[ωB97M-V/C-PCM//B3LYP-D4] splitting of the Si(OH)2-Si bond by OH⁻ at a (100)-type edge atom of a water-solvated ten-atom silicon cage with dangling bonds saturated by hydrogen, with 3 extra explicit water molecules and 1 M etchant, via an associative route (remark: this method missed its lab check; the change with temperature is unreliable): log10 of the Eyring rate per bond in s⁻¹ (80 °C, 1 mol/L of etchant) = 4.6
[r2SCAN+rVV10//rev-vdW-DF2] surface reaction N2H4* → NH2NH* + H* over Rh(111) in the presence of 1.9 adsorbed acac groups per nm², 1.57 nm² cell, acac: acetylacetonate (remark: not checked against measurements; the slab's lower magnetic state isn't used): reaction energy (each species adsorbed separately) = 0.14 eV
[r2SCAN+rVV10] Ag(111) + 4.6 I/nm² (adsorbed on the bare surface), 0.86 nm² surface cell (remark: from a provisional projection): mean I-Ag ICOHP (added I bonded to 3 Ag, in an fcc hollow) = -0.96 eV, mean I-Ag bond order ICOBI (added I bonded to 3 Ag, in an fcc hollow) = 0.18
[r2SCAN+rVV10//rev-vdW-DF2] AlBrI3/Al3Sc(111) with mixed Al/Sc termination (remark: the same calculation in rev-vdW-DF2 missed its lab check; some starts fell apart, so it may be short-lived): formation energy (against Al(s), HBr(g), HI(g) and H2(g)) = -6.42 eV